DFT results

[PBEsol on HSE06 geometries] bixbyite diindium trioxide (Ia-3), complex of gallium on the indium site and nitrogen on the oxygen site (GaIn–NO), charge 0, spin 1/2, on the In site with 6 O at a mean 2.19 Å, about C1 symmetry, nucleus: In with 5 O at 2.17 to 2.21 Å and 1 N at 2.25 Å, 2.25 Å from the atom with the most spin: quadrupolar coupling constant CQ of ¹¹⁵In = 157 MHz, local spin population from Voronoi analysis = -0.002 electrons